First-principles data

formula & case & method & remark & result \\
\hline
amorphous Si3N4 with NH2 and NH surface densities of 4.3 and 4.3 nm⁻² & etch step (*N)3Si(NH2) + HCl(g) → (*N)3SiCl + NH3(g) (HCl replacing NH2), Si site with initial Si-N bond lengths of 1.72, 1.75, 1.77 and 1.77 Å, cleavage of the 1.72 Å bond, 1.16 nm² surface cell & r2SCAN+rVV10 & its edge-sharing tetrahedra may be unusually reactive; one patch of a glass that a learned potential made; one site of one small amorphous model; the surface is metastable, as it has a lower form & length of the new Si-Cl bond in the product 2.11 Å \\
rock salt titanium nitride & interstitial B, at the global minimum of its migration energy profile & r2SCAN & a rival form or path lies close; not checked against measurements & relaxation volume 8.8 Å³ \\
amorphous In-Ga-Zn oxide (In:Ga:Zn = 2:1:2) & H atom (of a hydroxyl; nearest O at 0.969 and 2.67 Å; its O has In at 2.16 Å (which has 6 O), In at 2.31 Å (6 O)) at interstitial H (charge +1; as a hydroxyl; nearest metals In at 2.6 Å, In at 2.7 Å, Zn at 2.7 Å, Zn at 2.8 Å and Zn at 3.0 Å) & LAK on r2SCAN geometries & such values missed their lab check, which had only other elements; a learned potential made the glass & quadrupole coupling C_Q of ²H 0.299 MHz; field-gradient asymmetry η 0.02 \\
amorphous gallium zinc oxide with an atomic Ga:Zn ratio of 5:1 & Ga atom (bonded to 5 O; to 4 O without the defect; 2.47 Å from the defect) at interstitial H (charge +1; as a hydroxyl; nearest metals Ga at 2.3 Å, Ga at 2.4 Å, Ga at 2.5 Å, Ga at 2.5 Å and Ga at 3.1 Å) & LAK on r2SCAN geometries & such values missed their lab check; a learned potential made the glass & quadrupole coupling C_Q of ⁷¹Ga 23.5 MHz \\